First-principles data

crystal  case  theory  Bader charge of the reacting Cu atom at the transition state [e]  Bader charge of the reacting C atom at the transition state [e]  Bader charge of the reacting H atom at the transition state [e]
pristine Cu(111)  reaction Si(nPr)(OMe)3 → C6H15O3Si* + H* (by C-H scission; Si(nPr)(OMe)3 = trimethoxy(propyl)silane), 1.48 nm² cell  r²SCAN+rVV10  0.15  -0.98  -0.12